First-principles data

crystalline TiZrN2 on amorphous Al2O3 | r2SCAN meta-GGA (remark: a learned potential made the glass; this method failed its lab check) | effective work function 3.382 eV
Au<sub>3</sub>W electrode on amorphous Al<sub>2</sub>O<sub>3</sub> | r2SCAN meta-GGA (remark: a learned potential made the glass; this method failed a lab check: effective work function on HfO₂) | effective work function 4.830 eV
Nb<sub>3</sub>Fe electrode on amorphous Al<sub>2</sub>O<sub>3</sub> | r2SCAN meta-GGA (remark: a learned potential made the glass; this method failed a lab check: effective work function on HfO₂) | effective work function 3.928 eV
crystalline Os<sub>3</sub>Ta electrode on amorphous Al<sub>2</sub>O<sub>3</sub> | r2SCAN meta-GGA (remark: a learned potential made the glass; this method failed its lab check) | effective work function 4.725 eV
crystalline MoTaC2 on amorphous Al2O3 with 2 O/nm² between them | r2SCAN meta-GGA (remark: a learned potential made the glass; this method failed its lab check) | effective work function 5.284 eV
AlAu electrode on amorphous HfO<sub>2</sub> | r2SCAN meta-GGA (remark: a learned potential made the glass; this method failed a lab check: effective work function on HfO₂) | effective work function 3.586 eV
largely disordered SrZr electrode on amorphous Al<sub>2</sub>O<sub>3</sub> | r2SCAN meta-GGA (remark: a learned potential made the glass; this method failed its lab check) | effective work function 3.136 eV
Ti<sub>3</sub>Co electrode on amorphous ZrO<sub>2</sub> | r2SCAN meta-GGA (remark: a learned potential made the glass; this method failed a lab check: effective work function on HfO₂) | effective work function 3.698 eV